Calculated properties

RPBE//r2SCAN+rVV10 run on bare Ru(0001) surface, reaction NH2* → NH* + H* (ligand's decomposition on a metal; following NH3 → NH2* + H), cell cross-section 1.01 nm² parallel to the surface finished: E_act = 0.78 eV, activation energy of the reverse reaction = 1.28 eV